First-principles data

| Formula | Space group | Method | Result |
|---|---|---|---|
| monoclinic AgGa2Sn | #15 | DFT (r2SCAN) | avg. Bader vol. (Ag) 19.5 Å^3; avg. Bader vol. (Ga) 19.0 Å^3; avg. Bader vol. (Sn) 25.6 Å^3 |
| monoclinic Mg3Zr2TiN6 | #12 | DFT (r2SCAN) | avg. Bader vol. (Mg) 4.8 Å^3; avg. Bader vol. (Zr) 10.2 Å^3; avg. Bader vol. (Ti) 7.6 Å^3; avg. Bader vol. (N) 14.8 Å^3 |
| Cu2BeSiTe4 | I-42m | r²SCAN+rVV10 | avg. Bader vol. (Cu) 16.3 Å^3; avg. Bader vol. (Be) 3.3 Å^3; avg. Bader vol. (Si) 17.4 Å^3; avg. Bader vol. (Te) 36.2 Å^3 |
| Cs4Na2ScGaF12 | R-3m | DFT (r2SCAN) | avg. Bader vol. (Cs) 33.3 Å^3; avg. Bader vol. (Na) 7.9 Å^3; avg. Bader vol. (Sc) 8.1 Å^3; avg. Bader vol. (Ga) 6.5 Å^3; avg. Bader vol. (F) 15.5 Å^3 |
| Rb2K3InI6 | C2/m | r²SCAN+rVV10 | avg. Bader vol. (Rb) 30.0 Å^3; avg. Bader vol. (K) 23.1 Å^3; avg. Bader vol. (In) 34.5 Å^3; avg. Bader vol. (I) 61.5 Å^3 |
| tetragonal RuSe | #129 | r²SCAN+rVV10 | avg. Bader vol. (Ru) 17.4 Å^3; avg. Bader vol. (Se) 23.5 Å^3 |
| SrNi2S3 | P41212 | DFT (r2SCAN) | avg. Bader vol. (Sr) 20.1 Å^3; avg. Bader vol. (Ni) 13.9 Å^3; avg. Bader vol. (S) 24.2 Å^3 |
| orthorhombic CaLaPdGa | #38 | DFT (r2SCAN) | avg. Bader vol. (Ca) 15.5 Å^3; avg. Bader vol. (La) 26.0 Å^3; avg. Bader vol. (Pd) 31.3 Å^3; avg. Bader vol. (Ga) 30.6 Å^3 |
| monoclinic C3H6N4O | #14 | r²SCAN+rVV10 | avg. Bader vol. (C) 7.8 Å^3; avg. Bader vol. (H) 5.3 Å^3; avg. Bader vol. (O) 16.8 Å^3; avg. Bader vol. (N) 12.6 Å^3 |
| hexagonal Hf3Pd2PtGa3 | #174 | DFT (r2SCAN) | avg. Bader vol. (Hf) 13.7 Å^3; avg. Bader vol. (Pd) 20.6 Å^3; avg. Bader vol. (Pt) 23.8 Å^3; avg. Bader vol. (Ga) 15.9 Å^3 |
| Ti3VS8 | R-3m | r²SCAN+rVV10 | avg. Bader vol. (Ti) 8.6 Å^3; avg. Bader vol. (V) 8.8 Å^3; avg. Bader vol. (S) 24.8 Å^3 |
| Eu3Ge5 | Cmcm | DFT (r2SCAN) | avg. Bader vol. (Eu) 20.5 Å^3; avg. Bader vol. (Ge) 25.0 Å^3 |